First-principles data

Within r2SCAN+U, monoclinic Ca2MnAl2Si3O13H [P21/m, No. 11] is found to have an energy separation to the next valence band of the same spin of 0.00 eV.
Within r2SCAN+rVV10, orthorhombic InMnLaTe3 [Cmcm, No. 63] is found to have an energy separation to the next valence band of the same spin of 0.26 eV.
RbGd3F10 [P63mc] was studied in r2SCAN, where its energy separation to the next valence band of the same spin equals 0.03 eV.
Within r2SCAN+U, orthorhombic FeRaO2Br [Cmcm, No. 63] is found to have an energy separation to the next valence band of the same spin of 0.53 eV.
Within r2SCAN, orthorhombic Fe2La2S5 [Cmc21, No. 36] is found to have an energy separation to the next valence band of the same spin of 0.42 eV.
Within r2SCAN+U, sigma-nickel pyrophosphate is found to have an energy separation to the next valence band of the same spin of 0.03 eV.
orthorhombic Mn2Sr2O5 [Cmmm, No. 65] was studied in r2SCAN+U, where its energy separation to the next valence band of the same spin equals 0.87 eV.
Within r2SCAN+rVV10, orthorhombic MnLaBa2Te5 [Cmc21, No. 36] is found to have an energy separation to the next valence band of the same spin of 0.00 eV.